First-principles data

thermal ALD, film: CoSi2, starting surface: CoSi2(111), Si-terminated, pulse sequence: CoCl2, SiH3Cl, doses: 10 Pa for 2 s then 100 Pa for 10 s, with 5 s purges; a mean-field microkinetic model on optB88-vdW//rev-vdW-DF2 (worse than guessing on published processes) (remark: this model missed its lab check; growth from the precursor alone may be false; some by-products' volatility is assumed; saturation is unsure, as dense layers rebuild the surface; self-limited growth, off the film's composition; the amount may depend on the film's assumed reach); net Co growth per cycle (200 °C): 6.3 atoms/nm²; net Si growth per cycle (200 °C): 7.0 atoms/nm²
thermal CoSi ALD on Co/Si-terminated CoSi(100) using Co(iPr-dad)2/SiH3CH3 cycles, doses: 10 Pa for 2 s then 100 Pa for 10 s, with 5 s purges, iPr-dad: 1,4-diisopropyl-1,4-diazabutadiene; a mean-field microkinetic model on r2SCAN+rVV10//rev-vdW-DF2 (worse than guessing on published processes) (remark: this model missed its lab check; growth from the precursor alone may be false; the model has no sink for the precursor's carbon, so any that stays limits growth; the slab's lower magnetic state isn't used; no growth of CoSi, with solid SiC favoured; that may be false, as this functional puts deposition too far uphill); net Co growth per cycle (300 °C): 0.00 atoms/nm²; net Si growth per cycle (300 °C): 0.00 atoms/nm²